{"formula": "cubic antiperovskite Sr₃AsN", "xc": "r²SCAN + spin-orbit coupling", "valence-band ΔSO [eV]": 0.026, "valence-band spin splitting [meV]": 0.00, "linear spin-splitting coefficient for holes [eV Å]": 0.00, "CB spin splitting [meV]": 0.00, "spin-splitting coefficient αCB [eV Å]": 0.00}
{"formula": "ZnMgSeS", "sg": "P3m1", "xc": "r²SCAN + spin-orbit coupling", "valence-band ΔSO [eV]": 0.29, "valence-band spin splitting [meV]": 0.00, "CB spin splitting [meV]": 0.00, "spin-splitting coefficient αCB [eV Å]": 0.07}
{"formula": "Zr₂Ru₃Sb₂ (zirconium ruthenium antimonide)", "sg": "R3m", "xc": "r²SCAN + spin-orbit coupling", "valence-band ΔSO [eV]": 0.11, "valence-band spin splitting [meV]": 0.00, "linear spin-splitting coefficient for holes [eV Å]": 0.05, "CB spin splitting [meV]": 17}
{"formula": "LuScS2Br2", "sg": "Pmm2", "xc": "r²SCAN + spin-orbit coupling", "valence-band ΔSO [eV]": 0.23, "valence-band spin splitting [meV]": 0.00, "CB spin splitting [meV]": 8, "spin-splitting coefficient αCB [eV Å]": 0.05}
{"formula": "Sn₂Zn₂AsP₃", "sg": "C2", "xc": "r²SCAN + spin-orbit coupling", "valence-band ΔSO [eV]": 0.14, "valence-band spin splitting [meV]": 5, "linear spin-splitting coefficient for holes [eV Å]": 0.48, "CB spin splitting [meV]": 1, "spin-splitting coefficient αCB [eV Å]": 0.21}
{"formula": "GaAlSb₂ (gallium aluminum antimonide)", "sg": "P-4m2", "xc": "r²SCAN + spin-orbit coupling", "valence-band ΔSO [eV]": 0.68, "valence-band spin splitting [meV]": 0.00, "CB spin splitting [meV]": 7, "spin-splitting coefficient αCB [eV Å]": 0.39}
{"formula": "CsPaBr₆ (cesium protactinium bromide)", "sg": "R-3m", "xc": "r²SCAN + spin-orbit coupling", "valence-band ΔSO [eV]": 0.26, "valence-band spin splitting [meV]": 0.00, "linear spin-splitting coefficient for holes [eV Å]": 0.00, "CB spin splitting [meV]": 0.00, "spin-splitting coefficient αCB [eV Å]": 0.00}
{"formula": "ScCuSeS", "sg": "C2/m", "xc": "r²SCAN + spin-orbit coupling", "valence-band ΔSO [eV]": 0.13, "valence-band spin splitting [meV]": 0.00, "linear spin-splitting coefficient for holes [eV Å]": 0.00, "CB spin splitting [meV]": 0.00, "spin-splitting coefficient αCB [eV Å]": 0.00}
{"formula": "Ga7AlP8", "sg": "F-43m", "xc": "r²SCAN + spin-orbit coupling", "valence-band ΔSO [eV]": 0.079, "valence-band spin splitting [meV]": 0.00, "CB spin splitting [meV]": 0.00}
{"formula": "kesterite-type copper zinc silicon selenide", "xc": "r²SCAN + spin-orbit coupling", "valence-band ΔSO [eV]": 0.13, "valence-band spin splitting [meV]": 7, "linear spin-splitting coefficient for holes [eV Å]": 0.18, "CB spin splitting [meV]": 0.00}
{"formula": "SnZrCaBaO₆", "sg": "F-43m", "xc": "r²SCAN + spin-orbit coupling", "valence-band ΔSO [eV]": 0.018, "valence-band spin splitting [meV]": 0.00, "CB spin splitting [meV]": 0.00}
{"formula": "CsLi₃Sr₄Cl₁₂ (cesium lithium strontium chloride)", "sg": "Im-3", "xc": "r²SCAN + spin-orbit coupling", "valence-band ΔSO [eV]": 0.016, "valence-band spin splitting [meV]": 0.00, "linear spin-splitting coefficient for holes [eV Å]": 0.00, "CB spin splitting [meV]": 0.00, "spin-splitting coefficient αCB [eV Å]": 0.00}